Task: estimate the DFT (PBE) result for MgCo3Ni3Sn6 (space group Cmm2, no. 35) (-0.8% biaxial strain parallel to (001)).
Answer: magnetization M 0.1 Bohr magnetons per atom

Q: What does DFT-LDA give for paraelectric CsH2PO4 (strained +2.25% in shear between [001] and [010]) (remark: doubtful)?
A: The hole effective mass m_h* harmonically averaged over directions is 5.234 m_0.

Q: What does DFT-LDA give for SnH4 (space group Cmcm)?
A: The mean density of states in a window of roughly ±0.2 eV centred on E_F is 0.135 states/eV per atom.

Task: estimate the PET-MAD-S 1.6 (machine-learned potential) result for Ge2SiC (space group P-4m2, no. 115) (-2% biaxial strain parallel to (100)).
Answer: strain-induced change in total energy 9.953 meV/atom and average of the two in-plane principal stresses (tension taken as positive) -4.958 GPa